formula, case, theory, remark, oxygen-17 quadrupolar coupling C_Q [MHz]
amorphous InGaZnO4, "O atom (bonded to 1 In, 2 Ga and 1 Zn; 3.08 Å from the defect) at an O vacancy holding one H (charge +1; as H on metal; the missing O was bonded to 2 Ga and 1 Zn; nearest metals Ga at 1.8 Å, Zn at 1.8 Å, Ga at 2.9 Å, Zn at 3.8 Å and Ga at 3.9 Å)", HSE06 on r2SCAN geometries, such values missed their lab check; a learned potential made the glass, 3.54